Simulation summary

a-InGaZnO4 cooled at a rate of 3 × 10¹² K/s, O atom (bonded to 1 In, 2 Ga and 1 Zn; 2.91 Å from the defect) at interstitial H (charge -1; as H on metal; nearest metals Zn at 1.8 Å, Zn at 2.0 Å, Ga at 2.0 Å, Ga at 2.8 Å and Zn at 3.1 Å) / DFT (r2SCAN) (remark: such values missed their lab check; a learned potential made the glass; usually not the lowest form at this charge) / ¹⁷O quadrupole coupling C_Q (eQV_zz/h) 3.54 MHz / electric-field-gradient (EFG) asymmetry η 0.52
the gas-phase dissociative ionization e⁻ + Ru(MeCp)(NH2) → Ru(MeCp)⁺ + NH2 + 2 e⁻ / PBE0-D3(BJ)//ωB97X-D3(BJ) (remark: not checked against measurements) / thermochemical threshold Eth(0 K) 9.46 eV
bare W(110) surface, bis(tert-butylimido)bis(dimethylamido)molybdenum adsorbed on a full inhibitor layer of ethanol (bound by EtOH → C2H5O* + ½ H2; 6.7 per nm²), 1.48 nm² cell / r²SCAN+rVV10 (remark: not checked against measurements) / E_ads of the molecule (negative = bound) -0.81 eV
TiSi2 [Fddd, #70], C randomly substituted for Si, 6.2 per 100 lattice sites, or 9% of the Si sites / DFT-PBEsol / root-mean-square displacement of atoms from their ideal lattice positions 0.22 Å / largest principal strain against the perfect crystal at equal volume (in any cell, uncertain by up to 2 points) 1.0 %
two-atom system of uncharged S and Cr in free space, lowest electronic state found, spin-unrestricted / scalar-relativistic r²SCAN / twice the total spin projection (2S_z) at 0.2 Å 2 / twice the total spin projection (2S_z) at 0.25 Å 0.00 / twice the total spin projection (2S_z) at 0.3 Å 0.00 / twice the total spin projection (2S_z) at 0.35 Å 0.00 / twice the total spin projection (2S_z) at 0.4 Å 2 / twice the total spin projection (2S_z) at 0.45 Å 2
germanium-doped wurtzite Al0.75Sc0.25N (12.5% of the cation sites) with 4.17% compensating cation vacancies, stress-free, one quasi-random Al28Sc12Ge6N48 cell, lowest unconstrained path found for polarization reversal in 48 formula units / DFT-PBEsol (remark: not checked against measurements) / ferroelectric switching barrier 57.9 meV per formula unit
clean Si(001)-2×1, with one Ge atom in the nearest like top site that isn't bonded to the site, reaction Si2H6(g) → Si2H5* + H* (dissociative adsorption) at the two atoms of one dimer (bare Si and bare Si), 2.36 nm² cell / RPBE//r²SCAN+rVV10 (remark: r2SCAN+rVV10 missed its lab check on barriers) / activation barrier relative to the adsorbed state 0.21 eV / energy of the transition state above the separated reactants 0.33 eV / activation energy of the reverse reaction 1.90 eV / maximum uphill energy along the reaction pathway, from any state to any later one 0.33 eV
tin solute at the Σ11[1-10](113) symmetrical tilt grain boundary in face-centered cubic rhodium, one solute atom per 0.84 nm² / DFT (r2SCAN) (remark: only its sign was checked against measurements) / Rice-Wang embrittlement energy per solute atom, signed negative for embrittlers and positive for cohesion enhancers, solute not redistributed after cleavage -1.33 eV / change in work of separation per unit area (solute left in its as-cleaved position) -0.25 J/m2
CH3C(C)CHCC adsorbate on Ru(0001) / rev-vdW-DF2 / net atoms-in-molecules (AIM) charge of the adsorbate -1.13 e / adsorption-induced work function shift Δφ for a surface area of 1.02 nm² per adsorbate -0.66 eV / maximum harmonic vibrational wavenumber of the adsorbate 3026 cm^-1
F-passivated 2×1 Si(100) surface with each dimer atom capped by a single F, one impact of a neutral 35 eV Ar atom, incident along the normal, aimed at a point 0.1 Å from the highest Si atom, on a line that passes 0.59 Å from F 1.5 Å above the top and 0.10 Å from Si at the top, slab at 0 K / r²SCAN+rVV10 on r²SCAN geometries (remark: not checked against measurements; one trajectory, not a mean) / ΔE from the pre-impact slab and free projectile to the relaxed slab and everything that left it, at rest 3.29 eV
Sc in place of Al paired with Sc in place of Al at the 180° domain wall on (21-30) in wurtzite AlN, an IDB* with a kink every 2½ cells, whose step moves those kinks, charge 0, defect at (0.333, 0.667, 0) and (-0.333, 0.333, 0.5) of the non-polar parent's cell, one defect per 82 Å² of wall / r²SCAN+rVV10 (remark: not checked against measurements) / highest overall energy barrier for domain-wall motion past the defect in the easier direction 1.103 eV / largest overall uphill energy for the domain wall to get past the defect, harder of the two directions 1.103 eV / energy barrier for moving the defect-free domain wall over the same wall area 1.025 eV
AlN, Fe_Al, neutral, 5 unpaired electrons, 1e20 defects/cm³ / HSE06 (partly with r²SCAN force constants) + T-matrix and Boltzmann transport (remark: the same calculation in r2SCAN missed its lab check; leaves out scattering by the defect's spin or reorientation) / average phonon-defect scattering rate at 2 THz due to the mass difference only 0.15 ns⁻¹ / average phonon-defect scattering rate at 3 THz due to the mass difference only 0.90 ns⁻¹ / average phonon-defect scattering rate at 4 THz due to the mass difference only 3.8 ns⁻¹ / average phonon-defect scattering rate at 6 THz due to the mass difference only 56 ns⁻¹ / average phonon-defect scattering rate at 8 THz due to the mass difference only 52 ns⁻¹ / average phonon-defect scattering rate at 12 THz due to the mass difference only 41 ns⁻¹